Calculated properties

Compound & Symmetry & Theory & Result \\
\hline
Pt2AgSn & Fm-3m & r²SCAN & Sn 5p electron count per atom (filled states) 2.8; mean energy of the filled tin 5p states measured from the Fermi level -4.61 eV \\
Au2BaSiSeS3 & P1, no. 1 & r2SCAN+rVV10 & Ba 5p electron count per atom (filled states) 6.0; barycentre of the filled part of the Ba 5p band referenced to the valence band edge E_v -13.48 eV; Au 5d electron count per atom (filled states) 9.6; barycentre of the filled part of the Au 5d band referenced to the valence band edge E_v -3.70 eV; Si 3p electron count per atom (filled states) 2.2; Se 4p electron count per atom (filled states) 4.7 \\
Sr2Pd4Ga3Si & P-4m2 & r²SCAN & Si 3p electron count per atom (filled states) 3.0; mean energy of the filled silicon 3p states measured from the Fermi level -2.90 eV \\
RuFeCrGe & F-43m, no. 216 & r²SCAN & Ge 4s electron count per atom (filled states) 1.3; mean energy of the filled germanium 4s states measured from the Fermi level -10.13 eV; Ge 4p electron count per atom (filled states) 3.0; mean energy of the filled germanium 4p states measured from the Fermi level -4.79 eV \\
Pd7ScSb2 & I4/mmm, no. 139 & r²SCAN & Sc 3d electron count per atom (filled states) 1.7; mean energy of the filled scandium 3d states measured from the Fermi level -2.77 eV; Pd 4d electron count per atom (filled states) 9.3; mean energy of the filled palladium 4d states measured from the Fermi level -3.20 eV; Sb 5s electron count per atom (filled states) 1.6; mean energy of the filled antimony 5s states measured from the Fermi level -10.19 eV \\
LaYPd4Sn2 & R-3m & r²SCAN & Pd 4d electron count per atom (filled states) 9.3; mean energy of the filled palladium 4d states measured from the Fermi level -3.25 eV; Sn 5s electron count per atom (filled states) 1.3; mean energy of the filled tin 5s states measured from the Fermi level -7.94 eV; Sn 5p electron count per atom (filled states) 2.9; mean energy of the filled tin 5p states measured from the Fermi level -2.97 eV \\
GaCu2BSe4 & I-4, no. 82 & r²SCAN & Se 4p electron count per atom (filled states) 4.5; barycentre of the filled part of the Se 4p band referenced to the valence band edge E_v -4.12 eV \\
C15H17Cl2NO2 & P-1, no. 2 & r2SCAN+rVV10 & N 2p electron count per atom (filled states) 3.4; barycentre of the filled part of the N 2p band referenced to the valence band edge E_v -3.35 eV; Cl 3p electron count per atom (filled states) 5.0; barycentre of the filled part of the Cl 3p band referenced to the valence band edge E_v -3.92 eV \\
V2Li6OF11 & P1, no. 1 & r2SCAN+U & V 3d electron count per atom (filled states) 2.9; barycentre of the filled part of the V 3d band referenced to the valence band edge E_v -3.15 eV; O 2p electron count per atom (filled states) 4.8; barycentre of the filled part of the O 2p band referenced to the valence band edge E_v -3.95 eV; F 2p electron count per atom (filled states) 5.7; barycentre of the filled part of the F 2p band referenced to the valence band edge E_v -4.50 eV \\
CoMgF5 & Immm, no. 71 & r2SCAN+U & Co 3d electron count per atom (filled states) 6.6; barycentre of the filled part of the Co 3d band referenced to the valence band edge E_v -4.13 eV; F 2p electron count per atom (filled states) 5.7; barycentre of the filled part of the F 2p band referenced to the valence band edge E_v -2.14 eV \\
Co2NpCl8 & C2/c & r2SCAN+U+rVV10 & Co 3d electron count per atom (filled states) 7.2; barycentre of the filled part of the Co 3d band referenced to the valence band edge E_v -3.23 eV; Np 6d electron count per atom (filled states) 2.1; Np 5f electron count per atom (filled states) 3.8; barycentre of the filled part of the Np 5f band referenced to the valence band edge E_v -0.65 eV; Cl 3p electron count per atom (filled states) 5.4 \\
RbTl3Se2O8 & P-3m1, no. 164 & r²SCAN & Rb 4p electron count per atom (filled states) 5.9; barycentre of the filled part of the Rb 4p band referenced to the valence band edge E_v -8.73 eV; Tl 6s electron count per atom (filled states) 1.9; barycentre of the filled part of the Tl 6s band referenced to the valence band edge E_v -2.46 eV; Tl 6p electron count per atom (filled states) 0.5; barycentre of the filled part of the Tl 6p band referenced to the valence band edge E_v -2.73 eV \\
V3GaN & Cmcm & r²SCAN & N 2p electron count per atom (filled states) 4.1; mean energy of the filled nitrogen 2p states measured from the Fermi level -6.27 eV \\
BiRhO3 & Cmcm & r²SCAN & O 2p electron count per atom (filled states) 4.9; barycentre of the filled part of the O 2p band referenced to the valence band edge E_v -4.41 eV \\
Sn3AlSr & C2/m, no. 12 & r²SCAN & Al 3p electron count per atom (filled states) 2.2; mean energy of the filled aluminum 3p states measured from the Fermi level -3.18 eV; Sn 5s electron count per atom (filled states) 1.6; mean energy of the filled tin 5s states measured from the Fermi level -7.02 eV; Sn 5p electron count per atom (filled states) 2.7; mean energy of the filled tin 5p states measured from the Fermi level -2.78 eV \\
Ga3IrRu2Zr3 & P-62m, no. 189 & r²SCAN & Ga 4s electron count per atom (filled states) 1.1; mean energy of the filled gallium 4s states measured from the Fermi level -6.95 eV; Ga 4p electron count per atom (filled states) 2.2; mean energy of the filled gallium 4p states measured from the Fermi level -3.03 eV \\
VRhNiS4 & Imma, no. 74 & r²SCAN & S 3p electron count per atom (filled states) 4.6; mean energy of the filled sulfur 3p states measured from the Fermi level -3.95 eV \\
GaScZnO4 & Imma, no. 74 & r²SCAN & Zn 3d electron count per atom (filled states) 9.9; barycentre of the filled part of the Zn 3d band referenced to the valence band edge E_v -4.01 eV; Sc 3d electron count per atom (filled states) 1.2; barycentre of the filled part of the Sc 3d band referenced to the valence band edge E_v -2.59 eV; Ga 4s electron count per atom (filled states) 0.5; barycentre of the filled part of the Ga 4s band referenced to the valence band edge E_v -5.37 eV \\
Pd6YGe4 & P-6m2, no. 187 & r²SCAN & Y 4d electron count per atom (filled states) 2.1; mean energy of the filled yttrium 4d states measured from the Fermi level -2.87 eV; Pd 4d electron count per atom (filled states) 9.3; mean energy of the filled palladium 4d states measured from the Fermi level -3.80 eV; Ge 4s electron count per atom (filled states) 1.4; mean energy of the filled germanium 4s states measured from the Fermi level -9.45 eV \\
C10H14N2O4S & P-1, no. 2 & r2SCAN+rVV10 & N 2p electron count per atom (filled states) 3.7; barycentre of the filled part of the N 2p band referenced to the valence band edge E_v -4.98 eV; S 3p electron count per atom (filled states) 3.7; barycentre of the filled part of the S 3p band referenced to the valence band edge E_v -3.42 eV \\
Sr2Rh4AgSb3 & P-4m2 & r²SCAN & Sb 5p electron count per atom (filled states) 3.6; mean energy of the filled antimony 5p states measured from the Fermi level -3.74 eV \\
Pt3RuY2Si4 & P-4m2, no. 115 & r²SCAN & Y 4d electron count per atom (filled states) 2.1; mean energy of the filled yttrium 4d states measured from the Fermi level -3.00 eV; Ru 4d electron count per atom (filled states) 7.5; mean energy of the filled ruthenium 4d states measured from the Fermi level -2.67 eV; Pt 5d electron count per atom (filled states) 8.9; mean energy of the filled platinum 5d states measured from the Fermi level -4.84 eV \\
W2Ce3N6 & I4/mmm, no. 139 & r²SCAN & Ce 5d electron count per atom (filled states) 1.5; mean energy of the filled cerium 5d states measured from the Fermi level -4.11 eV; Ce 4f electron count per atom (filled states) 1.2; mean energy of the filled cerium 4f states measured from the Fermi level -0.82 eV; W 5d electron count per atom (filled states) 3.7; mean energy of the filled tungsten 5d states measured from the Fermi level -4.82 eV \\
CrNa3Cl6 & P-31c, no. 163 & r2SCAN+U & Cr 3d electron count per atom (filled states) 4.4; barycentre of the filled part of the Cr 3d band referenced to the valence band edge E_v -1.71 eV; Cl 3p electron count per atom (filled states) 5.6; barycentre of the filled part of the Cl 3p band referenced to the valence band edge E_v -1.33 eV \\